Q: What does r2SCAN+rVV10 give for Sn5GeSe6 (C2/m)?
A: The colour CIELAB (L*) is 85, the colour CIELAB (a*) is -3, the colour CIELAB (b*) is -2 and the colour CIELAB (C*) is 3.